Computed values

intermetallic Zr$_{2}$TiNi [P4mm, #99] by MACE-MPA-0 (machine-learned potential) (remark: without LO-TO splitting) -> highest zone-center phonon frequency 203 cm⁻¹